Formula & Space group & Theory & Excess enthalpy over a mechanical mixture of P4/mmm PdAu₆ and P4/mmm PdCu₆ [meV atom⁻¹] \\
\hline
PdCu4Au2 & P-4m2 & SevenNet-l3i5 (machine-learned potential) & -27.61 \\